* triclinic ordered Hf0.5Zr0.5Si2 (space group P-1, triclinic): rSCAN (remark: doubtful: it includes the strain energy of another functional's geometry) ΔH_mix relative to HfSi2 (Cmcm) and ZrSi2 (Cmcm) 0.217 meV atom⁻¹